We ran LDA on HgPtCl6 [#12] and found that its computed energy gap is 1.26 eV. We ran r²SCAN on SbAlO3 [#160] and found that its computed energy gap is 3.62 eV.